First-principles data

CdTiGeO5 (space group C2/c) by r2SCAN → ΔE<sub>hull</sub> 16 meV per atom, cohesive energy 5.24 eV atom⁻¹, density 5.44 g cm⁻³
monoclinic NaLi<sub>2</sub>BO<sub>3</sub> (space group P2<sub>1</sub>/c, monoclinic) by r2SCAN → ΔE<sub>hull</sub> 0.0 meV per atom, cohesive energy 5.05 eV atom⁻¹, density 2.36 g cm⁻³; vs observed: density 2.28 g/cm³ (single crystal, directly measured density)